First-principles data

AuO2 (gold dioxide) (space group #69), (001) biaxial strain, ε = +1.5% by r2SCAN+rVV10 → longest center-to-vertex distance in the O coordination polyhedron 1.966 Å, strain along the (001) plane normal -1.493 %
Pb3ZrSn2O9 (space group Pmm2), +0.5% biaxial strain in the (001) plane by r2SCAN meta-GGA → longest center-to-vertex distance in the O coordination polyhedron 2.180 Å, strain along the (001) plane normal -0.424 %
SnMgO2 (space group #74), (001) biaxial strain, ε = +1% by rev-vdW-DF2 → longest center-to-vertex distance in the O coordination polyhedron 2.240 Å, strain along the (001) plane normal -1.352 %
GaAlO3 (space group #8), (001) biaxial strain, ε = +1.5% by GGA-PBEsol → longest center-to-vertex distance in the O coordination polyhedron 2.066 Å, strain along the (001) plane normal -0.839 %
TlBiMo2O6 (space group Pmm2), -1.5% biaxial strain in the (100) plane by r2SCAN+rVV10 → longest center-to-vertex distance in the O coordination polyhedron 2.203 Å, strain along the (100) plane normal 1.321 %
GaAl3O6 (space group Cm), +0.75% biaxial strain in the (001) plane by GGA-PBEsol → longest center-to-vertex distance in the O coordination polyhedron 2.071 Å, strain along the (001) plane normal -0.406 %
TaVO5 (space group #6), at p = 3 GPa by GGA-PBEsol → longest center-to-vertex distance in the O coordination polyhedron 2.099 Å, (V − V_0)/V_0 -3.201 %
Ag2PbP2O7 (silver lead pyrophosphate) (space group #2) by GGA-PBEsol → longest center-to-vertex distance in the O coordination polyhedron 1.635 Å
InGaAl2O6 (space group #8), (100) biaxial strain, ε = +1.5% by GGA-PBE → longest center-to-vertex distance in the O coordination polyhedron 2.247 Å, strain along the (100) plane normal -1.810 %
Sr2HfTiO6 (space group #38), (001) biaxial strain, ε = -0.75% by r2SCAN meta-GGA → longest center-to-vertex distance in the O coordination polyhedron 2.054 Å, strain along the (001) plane normal 0.558 %
W3MoO12 (space group #38), [010] axis strained uniaxially by +2.4% by r2SCAN meta-GGA → longest center-to-vertex distance in the O coordination polyhedron 1.909 Å, average strain perpendicular to the loading direction -0.890 %
Ba2TiSnO6 (space group Amm2), +2.4% uniaxial strain along [001] by GGA-PBEsol → longest center-to-vertex distance in the O coordination polyhedron 2.081 Å, average strain perpendicular to the loading direction -0.402 %